Computed values

We ran DD-PBE0 on HSE06 geometries on Li on In's site in bixbyite In2O3 in Ia-3 (charge -1, spin 1/2, on the In site with 6 O at a mean 2.19 Å, about C1 symmetry, nucleus: In with 6 O at 2.11 to 2.20 Å, 2.17 Å from the atom with the most spin) (remark: this charge is never the stable one; the isotropic part lacks core polarization) and found that its A_iso(¹¹⁵In) is -109 MHz and its anisotropic ¹¹⁵In hyperfine interaction constant b (A∥ = a + 2b) is -3.21 MHz.